formula & space group & case & theory & remark & result \\
\hline
Y4PtAl3 & Pmm2 & -3% biaxial strain in the (010) plane & DFT-LDA & - & density of states within about 0.2 eV of the Fermi level 0.873 states/eV per atom \\
As₄In₅Sb & I4/mmm & P = 1 GPa & GGA-PBEsol & - & density of states within about 0.2 eV of the Fermi level 0.540 states/eV per atom \\
Mn6AlGe & P-6m2 & - & HSE06 hybrid DFT & not the ground state & density of states within about 0.2 eV of the Fermi level 0.508 states/eV per atom; spin polarisation near the Fermi level -52.57 %; largest spin moment on one atom 4.281 μB \\
As₂La₂Pd & P6₃/mmc & P = 1 GPa & HSE06 hybrid DFT & - & density of states within about 0.2 eV of the Fermi level 0.114 states/eV per atom \\
Ag2AuSb4 & C2/m & -0.5% biaxial strain in the (001) plane & GGA-PBEsol & - & density of states within about 0.2 eV of the Fermi level 0.491 states/eV per atom; energy relative to the unstrained cell 0.342 meV/atom; mean in-plane stress, positive in tension -0.305 GPa \\
ErAgTe2 & P-421m & - & PBEsol+U & - & density of states within about 0.2 eV of the Fermi level 0.538 states/eV per atom; spin polarisation near the Fermi level -92.99 %; largest spin moment on one atom 2.941 μB \\
CuGa₂Zn & Cmcm & (010) biaxial strain, ε = -3% & DFT-LDA & - & density of states within about 0.2 eV of the Fermi level 0.264 states/eV per atom \\
rock-salt ScP & Fm-3m & - & HSE06 hybrid DFT & - & density of states within about 0.2 eV of the Fermi level 0.076 states/eV per atom \\
HfRh4In2Si & P4/mmm & - & GGA-PBEsol & - & density of states within about 0.2 eV of the Fermi level 0.488 states/eV per atom \\
CGeLaMn₂Si & P4mm & - & r2SCAN meta-GGA & - & density of states within about 0.2 eV of the Fermi level 0.466 states/eV per atom; spin polarisation near the Fermi level 9.20 %; shear modulus (Hill average) 73.23 GPa; Young's modulus (Hill average) 174.7 GPa; elastic constant C11 191.7 GPa; elastic constant C12 58.63 GPa \\
Hf3NbC2Si2 & P3m1 & +3% uniaxial strain along [1-100] & optB86b-vdW & - & density of states within about 0.2 eV of the Fermi level 0.437 states/eV per atom \\
Au₂CuNiSn₂ & Immm & - & r2SCAN meta-GGA & - & density of states within about 0.2 eV of the Fermi level 0.413 states/eV per atom \\
AgNi₃ & Pmm2 & - & r2SCAN meta-GGA & - & density of states within about 0.2 eV of the Fermi level 0.962 states/eV per atom; mean Fermi velocity 2.675 10⁵ m/s; spin polarisation near the Fermi level -69.10 %; largest spin moment on one atom 0.761 μB \\
Sb & Im-3m & - & LDA (VWN) & - & density of states within about 0.2 eV of the Fermi level 0.635 states/eV per atom; mean Fermi velocity 13.91 10⁵ m/s \\
Al₅Re₂TaTi & Cm & - & rSCAN & - & density of states within about 0.2 eV of the Fermi level 0.487 states/eV per atom \\
Co₂IrW & Cmcm & (010) biaxial strain, ε = +0.8% & r2SCAN meta-GGA & - & density of states within about 0.2 eV of the Fermi level 0.488 states/eV per atom; spin polarisation near the Fermi level 13.56 %; largest spin moment on one atom 0.994 μB \\
Al₄IrLu₂Ni & Amm2 & (010) biaxial strain, ε = -1.5% & r2SCAN meta-GGA & - & density of states within about 0.2 eV of the Fermi level 0.493 states/eV per atom; energy relative to the unstrained cell 4.337 meV/atom; mean in-plane stress, positive in tension -2.353 GPa \\
Ag₂Hg₆Sr & Immm & cell parameters taken from SrMg₂Hg₆ & r2SCAN meta-GGA & - & density of states within about 0.2 eV of the Fermi level 0.354 states/eV per atom \\
C₂GaGeV₄ & P-6m2 & - & TM & - & density of states within about 0.2 eV of the Fermi level 0.515 states/eV per atom \\
InBi (indium bismuthide) & P4/nmm & uniaxial [110] strain of +2% & DFT-LDA & doubtful: the k-mesh, or the interpolation on it, may be too coarse & density of states within about 0.2 eV of the Fermi level 0.269 states/eV per atom; mean Fermi velocity 5.880 10⁵ m/s \\
hcp ruthenium & - & [1-100], [0001] shear strain component = +3.38% & GGA-PBEsol & - & density of states within about 0.2 eV of the Fermi level 0.800 states/eV per atom; mean Fermi velocity 6.531 10⁵ m/s; energy relative to the unstrained cell 9.942 meV/atom; shear stress 7.023 GPa \\
BaPb & P6₃/mmc & - & vdW-DF-C09 & doubtful & density of states within about 0.2 eV of the Fermi level 1.320 states/eV per atom; mean Fermi velocity 3.399 10⁵ m/s \\
BGa₂InSb₄ & R3m & P = 4 GPa & mBEEF & - & density of states within about 0.2 eV of the Fermi level 0.061 states/eV per atom \\
AuIr₄Sn₅ & P4/mmm & cell parameters taken from Co₄AuSn₅ & GGA-PBEsol & doubtful & density of states within about 0.2 eV of the Fermi level 0.647 states/eV per atom \\
LiTiPb2O6 & R3 & - & HSE06 hybrid DFT & - & density of states within about 0.2 eV of the Fermi level 0.184 states/eV per atom \\
Mo₂S₃ (molybdenum sesquisulfide) & P2₁/m & (001) biaxial strain, ε = +2.25% & optB86b-vdW & doubtful: the average over energy may be far from the value at the Fermi level itself, and can even change the other way & density of states within about 0.2 eV of the Fermi level 0.434 states/eV per atom \\
CaCrIrGe2 & I-4m2 & - & BLYP & - & density of states within about 0.2 eV of the Fermi level 0.439 states/eV per atom; spin polarisation near the Fermi level 11.44 %; largest spin moment on one atom 2.657 μB \\
Ge₃U & Pm-3m & - & r2SCAN meta-GGA & - & density of states within about 0.2 eV of the Fermi level 0.840 states/eV per atom; mean Fermi velocity 3.401 10⁵ m/s; shear modulus (Hill average) 63.39 GPa; Young's modulus (Hill average) 160.9 GPa; elastic constant C11 180.3 GPa; elastic constant C12 83.97 GPa \\
InNiPt₆ & P4/mmm & - & DFT-LDA & - & density of states within about 0.2 eV of the Fermi level 1.252 states/eV per atom \\
N₄Sc₂TaZr & P2/m & +2.25% uniaxial deformation along [001], cell otherwise fixed & TASK & - & density of states within about 0.2 eV of the Fermi level 0.260 states/eV per atom \\
NiAl₃ (nickel trialuminide) & Pmmm & - & vdW-DF & - & density of states within about 0.2 eV of the Fermi level 0.435 states/eV per atom; mean Fermi velocity 7.440 10⁵ m/s \\
PtRu₉ & P-6m2 & - & WC & - & density of states within about 0.2 eV of the Fermi level 0.852 states/eV per atom \\